Calculated properties

r2SCAN run on trigonal As2 Hg2 K1 Li1 in P-3m1, No. 164, temperature: 300 finished: Seebeck coefficient without doping at 300 K on which both models of scattering agree = -4 μV/K
r2SCAN+rVV10 run on orthorhombic Ag1 Cu1 Te3 Th1 in Cmcm, No. 63 finished: density = 8.26 g/cm³, energy above competing phases = 69 meV/atom, cohesive energy = 4.23 eV/atom
r2SCAN run on Cs6W2MoO12 in C2/c finished: electronic permittivity = 2.79, lowest optical vibration at Γ = 10 cm⁻¹, highest vibration at Γ, with the longitudinal shift = 928 cm⁻¹
r2SCAN run on tetragonal Cd1 Se3 Si1 in I-42d, No. 122 finished: energy of formation = -0.6 eV/atom
r2SCAN run on trigonal lithium zirconium nitride (Li2ZrN2) in P-3m1, No. 164 finished: volume = 10 Å³/atom
r2SCAN+rVV10 run on orthorhombic F1 O1 Pb1 Tl1 in Pmc21, No. 26 finished: net moment = 0.0 μB/atom
r2SCAN+rVV10 run on ZnGa6Al in Pm finished: spin polarisation of the current, negative for the minority spin = 0.0 %, root-mean-square Fermi velocity = 9.28 10⁵ m/s, lowest plasma frequency of any direction = 3.02 eV, resistivity times mean free path = 19.3 10⁻¹⁶ Ω m², resistivity times mean free path, along the best axis = 10.5 10⁻¹⁶ Ω m², resistivity times mean free path, along the worst axis = 43.3 10⁻¹⁶ Ω m²
r2SCAN run on BaBiAuO2 in Cmcm finished: density = 8.39 g/cm³, energy above competing phases = 118 meV/atom, cohesive energy = 4.20 eV/atom